DFT results

| formula | case | method | remark | result |
|---|---|---|---|---|
| amorphous InGaO_x (In/Ga = 2/1) | O atom (neighbours Ga at 1.92 Å (which has 6 O), In at 2.19 Å (5 O), In at 2.22 Å (6 O), In at 2.27 Å (6 O); 3.49 Å from the defect) at an O vacancy holding one H (charge +1; as H on metal; the missing O was bonded to 2 In and 2 Ga; nearest metals In at 1.9 Å, Ga at 2.0 Å, In at 2.1 Å, Ga at 2.9 Å and Ga at 3.6 Å) | LAK on r²SCAN geometries | such values missed their lab check; a learned potential made the glass; includes a lasting rearrangement of the glass | ¹⁷O QCC (C_Q) -1.31 MHz; EFG asymmetry parameter η 0.76 |
| amorphous In-Ga-Zn oxide (In:Ga:Zn = 2:1:2) | O atom (bonded to 2 In, 1 Ga and 1 Zn; 3.59 Å from the defect) at an O vacancy (charge +2; the missing O was bonded to 2 In, 1 Ga and 1 Zn; nearest metals Ga at 1.6 Å, Zn at 2.1 Å, In at 2.6 Å, In at 2.8 Å and Zn at 3.4 Å) | r²SCAN | such values missed their lab check; a learned potential made the glass | ¹⁷O QCC (C_Q) 2.58 MHz; EFG asymmetry parameter η 0.52 |
| amorphous InZnO_x (In/Zn = 1/3) | O atom (bonded to 1 In and 3 Zn; 3.84 Å from the defect) (the higher in coupling of 2 such) at an O vacancy (charge +2; the missing O was bonded to 4 Zn; nearest metals Zn at 2.2 Å, Zn at 2.4 Å, Zn at 2.5 Å, Zn at 2.8 Å and Zn at 3.5 Å) | r²SCAN | such values missed their lab check; a learned potential made the glass; the sign means little, as η is near 1 | ¹⁷O QCC (C_Q) -2.36 MHz; EFG asymmetry parameter η 0.94 |
| amorphous Ga-Zn oxide (Ga:Zn = 1:1) | O atom (bonded to 2 Ga and 2 Zn; to 2 Ga and 1 Zn without the defect; 3.38 Å from the defect) at an O vacancy (charge +2; the missing O was bonded to 1 Ga and 2 Zn; nearest metals Zn at 1.9 Å, Ga at 2.4 Å, Zn at 2.4 Å, Ga at 2.7 Å and Zn at 2.8 Å) | HSE06 on r²SCAN geometries | such values missed their lab check; a learned potential made the glass | ¹⁷O QCC (C_Q) -1.42 MHz |
| amorphous In-Ga-Zn-O (In:Ga:Zn = 1:4:1) | O atom (bonded to 3 Ga; 3.41 Å from the defect) at interstitial H (charge +1; as a hydroxyl; nearest metals Ga at 2.3 Å, Ga at 2.4 Å, Ga at 2.7 Å, Ga at 3.0 Å and Ga at 3.0 Å) | HSE06 on r²SCAN geometries | such values missed their lab check; a learned potential made the glass | ¹⁷O QCC (C_Q) 6.57 MHz |
| amorphous In-Ga oxide (In:Ga = 1:2) | O atom (bonded to 3 Ga; 3.43 Å from the defect) at interstitial H (charge +1; as a hydroxyl; nearest metals Ga at 2.6 Å, Ga at 2.6 Å, Ga at 2.7 Å, Ga at 3.1 Å and In at 3.3 Å) | r²SCAN | such values missed their lab check; a learned potential made the glass; includes a lasting rearrangement of the glass | ¹⁷O QCC (C_Q) 5.98 MHz; EFG asymmetry parameter η 0.42 |
| amorphous GaZnO_x (Ga/Zn = 5/1) | O atom (bonded to 3 Ga; 3.85 Å from the defect) at an O vacancy with one H 3.9 Å away (charge +1; as H on metal; the missing O was bonded to 3 Ga; the metals nearest to the vacant site are Ga at 1.8 Å, Ga at 2.1 Å, Ga at 2.4 Å, Ga at 2.9 Å and Ga at 3.2 Å) | LAK on r²SCAN geometries | such values missed their lab check; a learned potential made the glass | ¹⁷O QCC (C_Q) 4.86 MHz |
| amorphous InZnO_x (In/Zn = 1/2) | O atom (bonded to 4 Zn; 3.54 Å from the defect) at an O vacancy (charge +2; the missing O was bonded to 3 Zn; nearest metals Zn at 2.1 Å, Zn at 2.2 Å, Zn at 2.8 Å, Zn at 2.8 Å and Zn at 3.2 Å) | HSE06 on r²SCAN geometries | such values missed their lab check; a learned potential made the glass | ¹⁷O QCC (C_Q) 2.46 MHz |
| InGaZnO4 (amorphous) | O atom (bonded to 1 In and 2 Ga; 2.81 Å from the defect) at an O vacancy with one H 2.6 Å away (charge -1; as H on metal; the missing O was bonded to 1 In, 1 Ga and 1 Zn; the metals nearest to the vacant site are In at 1.5 Å, Ga at 1.6 Å, Ga at 2.6 Å, Ga at 3.5 Å and Ga at 3.6 Å) | r²SCAN | such values missed their lab check; a learned potential made the glass; the structure isn't a minimum in HSE06; metals trap two of the electrons, and in HSE06 such forms are almost never as stable as charge +1 | ¹⁷O QCC (C_Q) 3.35 MHz; EFG asymmetry parameter η 0.88 |
| amorphous GaZnO_x (Ga/Zn = 1/5) | O atom (bonded to 1 Ga and 3 Zn; 2.81 Å from the defect) at an O vacancy holding two H (charge 0; as two H on metals; the missing O was bonded to 4 Zn; nearest metals Zn at 2.0 Å, Zn at 2.1 Å, Zn at 2.4 Å, Zn at 2.8 Å and Zn at 2.9 Å) | r²SCAN | such values missed their lab check; a learned potential made the glass; includes a lasting rearrangement of the glass | ¹⁷O QCC (C_Q) 4.06 MHz; EFG asymmetry parameter η 0.76 |
| amorphous In-Ga oxide (In:Ga = 3:1) | O atom (bonded to 3 In; 3.93 Å from the defect) at interstitial H (charge -1; as a hydroxyl; nearest metals In at 2.5 Å, In at 2.5 Å, In at 2.8 Å, In at 3.0 Å and In at 3.3 Å) | r²SCAN | such values missed their lab check; a learned potential made the glass; it may ionize in a larger cell; metals trap two of the electrons, and in HSE06 such forms are almost never as stable as charge +1; includes a lasting rearrangement of the glass | ¹⁷O QCC (C_Q) 4.00 MHz; EFG asymmetry parameter η 0.46 |
| amorphous In-Ga-Zn-O (In:Ga:Zn = 2:1:1) | O atom (bonded to 3 In and 1 Zn; to 2 In and 1 Zn without the defect; 3.75 Å from the defect) at an O vacancy with one H 3.1 Å away (charge -1; as H on metal; the missing O was bonded to 1 Ga and 2 Zn; the metals nearest to the vacant site are Zn at 1.6 Å, Ga at 1.6 Å, Zn at 2.2 Å, Zn at 2.6 Å and In at 3.3 Å) | r²SCAN | such values missed their lab check; a learned potential made the glass; the structure isn't a minimum in HSE06; it may ionize in a larger cell; metals trap two of the electrons, and in HSE06 such forms are almost never as stable as charge +1 | ¹⁷O QCC (C_Q) -0.81 MHz; EFG asymmetry parameter η 0.29 |
| amorphous In-Ga-Zn-O (In:Ga:Zn = 1:1:2) | O atom (bonded to 2 In, 1 Ga and 1 Zn; 3.53 Å from the defect) at an O vacancy with one H 4.3 Å away (charge -1; as H on metal; the missing O was bonded to 2 In and 2 Zn; the metals nearest to the vacant site are In at 1.7 Å, Zn at 1.9 Å, Zn at 2.0 Å, Zn at 2.6 Å and Zn at 3.3 Å) | r²SCAN | such values missed their lab check; a learned potential made the glass; it may ionize in a larger cell; metals trap two of the electrons, and in HSE06 such forms are almost never as stable as charge +1; includes a lasting rearrangement of the glass | ¹⁷O QCC (C_Q) -3.82 MHz; EFG asymmetry parameter η 0.64 |
| amorphous In-Ga-Zn oxide (In:Ga:Zn = 4:1:1) | O atom (bonded to 4 In; to 2 In and 1 Ga without the defect; 1.73 Å from the defect) at an O vacancy (charge +2; the missing O was bonded to 4 In; nearest metals In at 2.0 Å, In at 2.3 Å, In at 2.5 Å, In at 2.6 Å and In at 3.1 Å) | LAK on r²SCAN geometries | such values missed their lab check; a learned potential made the glass; includes a lasting rearrangement of the glass | ¹⁷O QCC (C_Q) 3.46 MHz |
| amorphous In-Ga-Zn-O (In:Ga:Zn = 1:3:2) | O atom (bonded to 2 In and 1 Ga; 3.24 Å from the defect) at interstitial H (charge -1; as a hydroxyl; nearest metals Zn at 2.7 Å, Ga at 2.7 Å, Ga at 2.9 Å, In at 2.9 Å and Ga at 3.2 Å) | LAK on r²SCAN geometries | such values missed their lab check; a learned potential made the glass; metals trap two of the electrons, and in HSE06 such forms are almost never as stable as charge +1 | ¹⁷O QCC (C_Q) 5.12 MHz |
| amorphous In-Ga-Zn-O (In:Ga:Zn = 2:1:3) | O atom (bonded to 1 Ga and 3 Zn at 1.87 to 2.20 Å), pristine, quenched model 4 | HSE06 on r²SCAN geometries | such values missed their lab check; a learned potential made the glass | ¹⁷O QCC (C_Q) -2.72 MHz |
| amorphous In-Ga-Zn oxide (In:Ga:Zn = 2:3:1) | O atom (bonded to 3 In; 2.73 Å from the defect) at an O vacancy (charge +2; the missing O was bonded to 2 In, 1 Ga and 1 Zn; nearest metals In at 2.3 Å, Zn at 2.3 Å, In at 2.9 Å, Ga at 2.9 Å and Ga at 3.4 Å) | HSE06 on r²SCAN geometries | such values missed their lab check; a learned potential made the glass | ¹⁷O QCC (C_Q) 5.67 MHz |
| amorphous In-Ga-Zn oxide (In:Ga:Zn = 3:2:1) | O atom (bonded to 3 In and 1 Ga; to 2 In and 1 Ga without the defect; 2.51 Å from the defect) at an O vacancy with one H 6.8 Å away (charge +1; as H on metal; the missing O was bonded to 2 In, 1 Ga and 1 Zn; the metals nearest to the vacant site are Zn at 1.9 Å, In at 1.9 Å, Ga at 2.3 Å, In at 2.5 Å and In at 3.4 Å) | HSE06 on r²SCAN geometries | such values missed their lab check; a learned potential made the glass; includes a lasting rearrangement of the glass | ¹⁷O QCC (C_Q) 1.04 MHz |
| amorphous In-Zn oxide (In:Zn = 2:1) | O atom (bonded to 2 In and 2 Zn; 3.02 Å from the defect) at two interstitial H from a split H2 (charge 0; as one H on metal and a hydroxyl; the metals nearest to either H are Zn at 1.6 Å, Zn at 2.4 Å, In at 2.5 Å, Zn at 2.6 Å and In at 2.7 Å) | HSE06 on r²SCAN geometries | such values missed their lab check; a learned potential made the glass | ¹⁷O QCC (C_Q) -2.13 MHz |
| amorphous In-Ga-Zn-O (In:Ga:Zn = 3:1:1) | O atom (bonded to 4 In at 2.10 to 2.40 Å), pristine, quenched model 6 | r²SCAN | such values missed their lab check; a learned potential made the glass | ¹⁷O QCC (C_Q) 1.96 MHz; EFG asymmetry parameter η 0.87 |
| amorphous InGaO_x (In/Ga = 1/1) | O atom (bonded to 2 In and 1 Ga; 3.94 Å from the defect) at interstitial H (charge +1; as a hydroxyl; nearest metals Ga at 2.5 Å, In at 2.7 Å, In at 2.7 Å, Ga at 2.8 Å and In at 3.1 Å) | r²SCAN | such values missed their lab check; a learned potential made the glass; the sign means little, as η is near 1 | ¹⁷O QCC (C_Q) 3.04 MHz; EFG asymmetry parameter η 0.94 |
| amorphous In-Ga-Zn oxide (In:Ga:Zn = 1:3:6) | O atom (bonded to 1 In, 1 Ga and 1 Zn; 3.16 Å from the defect) at an O vacancy (charge 0; the missing O was bonded to 4 Zn; nearest metals Zn at 1.6 Å, Zn at 1.8 Å, Zn at 1.9 Å, Zn at 2.6 Å and Ga at 3.5 Å) | HSE06 on r²SCAN geometries | such values missed their lab check; a learned potential made the glass | ¹⁷O QCC (C_Q) 5.84 MHz |
| amorphous In-Ga-Zn oxide (In:Ga:Zn = 5:1:6) | O atom (bonded to 1 In and 3 Zn; 3.94 Å from the defect) at interstitial H (charge -1; as H on metal; nearest metals Zn at 1.6 Å, In at 2.0 Å, Zn at 2.4 Å, Zn at 2.6 Å and Zn at 3.2 Å) | LAK on r²SCAN geometries | such values missed their lab check; a learned potential made the glass; usually not the lowest form at this charge; includes a lasting rearrangement of the glass | ¹⁷O QCC (C_Q) 2.37 MHz |
| amorphous GaZnO_x (Ga/Zn = 1/2) | O atom (bonded to 2 Ga and 2 Zn; 3.27 Å from the defect) at an O vacancy (charge 0; the missing O was bonded to 2 Ga and 1 Zn; nearest metals Zn at 1.5 Å, Ga at 1.9 Å, Ga at 2.4 Å, Zn at 3.2 Å and Zn at 3.4 Å) | HSE06 on r²SCAN geometries | such values missed their lab check; a learned potential made the glass | ¹⁷O QCC (C_Q) 3.17 MHz |